Calculated properties

compound; space group; functional; remark; formation energy [eV/atom]
Li2UO3; C2/m; hybrid DFT (HSE06); doubtful: it includes the strain energy of another functional's geometry; -2.7
Ti3Cu5Al2; P4/mmm; DFT (r2SCAN); -; -0.2
SrYCuS2Se; Cmcm; SCAN; doubtful: it includes the strain energy of another functional's geometry; -1.9
MgZnSn2As4; Aem2; SevenNet-0 (machine-learned potential); -; -0.2
TiPdGe; F-43m; DFT (PBEsol); -; -0.7
LaCoAs; I41md; DFT (r2SCAN); doubtful: a missing or small moment may come from starting with too little spin, or none; -0.9
NbWRu2Ni2; Imm2; SevenNet-0 (machine-learned potential); -; -0.1
Pd5Mn2Sb; I4/mmm; SevenNet-0 (machine-learned potential); -; -0.2
CdRu2P; Cmcm; OFR2; doubtful: it includes the strain energy of another functional's geometry; -0.3
Ti4N3; Cmmm; PET-MAD-S 1.6 (machine-learned potential); -; -1.8
Ga3AlN4; Cm; SevenNet-0+D3(BJ) (machine-learned potential); -; -0.9
Sc2MgGeO5; P3m1; r2SCAN+rVV10; -; -2.8
Fe3MnSi4; R3; hybrid DFT (HSE06); doubtful; -0.1
Y3O2; R-3m; DFT (PBEsol); -; -2.3
PbLi4P2; Cmmm; rev-vdW-DF2; -; -0.3
Ge3TeSSe4; P3m1; PET-MAD-S 1.6 (machine-learned potential); doubtful: it includes the strain energy of another functional's geometry; -0.1